First-principles data

Q: What does rMS-RPBEl give for Mg2MnCl6 (C2/m) (spins alternating (110) planes)?
A: The largest spin moment on one atom is 4.517 μB.